| Formula | Symmetry | Method | Result |
|---|---|---|---|
| Br6 Ga2 U1 | P2_1/c | HSE06 hybrid DFT | theoretical energy gap 2.6 eV |
| C14H14N4O4Zn | Cc | r²SCAN+rVV10 | formation energy per atom -0.3 eV atom⁻¹ |
| Ga1 In2 Ir1 | I4_1/amd | r2SCAN meta-GGA | bulk elastic modulus 71 GPa |
| C6H4AgN5 | P-1 | r²SCAN+rVV10 | bulk elastic modulus 21 GPa |